Simulation summary

| compound | case | theory | remark | adsorption energy difference from the bare surface (positive if weaker) [eV] |
|---|---|---|---|---|
| RhH(PF3)4 on P-precovered Rh(111) (5.1 P/nm²) | slab cell with a surface area of 1.57 nm² | RPBE//rev-vdW-DF2 | the same calculation in rev-vdW-DF2 missed its lab check on clean surfaces; it binds differently on the clean surface | -1.11 |
| MoO2Cl adsorbed on Mo(110) precovered with 16.9 Si per nm² | 1.12 nm² cell | r2SCAN+rVV10//rev-vdW-DF2 | the same calculation in rev-vdW-DF2 missed its lab check on clean surfaces; an adsorbed state may be short-lived | 2.28 |
| Ru(dmpd)2 adsorbed on Ru(0001) precovered with 7.5 NH per nm² | 1.59 nm² cell, dmpd: 2,4-dimethylpentadienyl | optB88-vdW//rev-vdW-DF2 | the same calculation in rev-vdW-DF2 missed its lab check on clean surfaces; it binds differently on the clean surface | 0.64 |
| H2 adsorbed on Ir(111) precovered with 7.8 F per nm² | 1.03 nm² cell | optB88-vdW//rev-vdW-DF2 | the same calculation in rev-vdW-DF2 missed its lab check on clean surfaces; an adsorbed state may be short-lived; it binds differently on the clean surface | -0.59 |